Simulation summary

## beta-germanium(IV) nitride, biaxially strained by -1.5% in the (0001) plane, cell otherwise fixed
HSE06 results
calculated band gap: 3.6 eV

## LaN3O6 (R3m), -1.2% equibiaxial strain in (0001)
B3LYP results
calculated band gap: 4.4 eV

## Cs2SbNbO6 (P4/mmm)
PBEsol results
calculated band gap: 0.0 eV

## ZrSiGe2 (P3m1)
rSCAN results
calculated band gap: 0.0 eV